Calculated properties

| Formula | Space group | Functional | Magnetization M [Bohr magnetons per atom] |
|---|---|---|---|
| RbSrSb | P4/nmm, #129 | DFT (r2SCAN) | 0.00 |
| RaGeO3 | P63/mmc, #194 | HSEsol | 0.00 |
| CsRbAgIn3Te6 | C2/c, #15 | DFT (r2SCAN) | 0.00 |
| Sn2Sb | R-3m | DFT (r2SCAN) | 0.00 |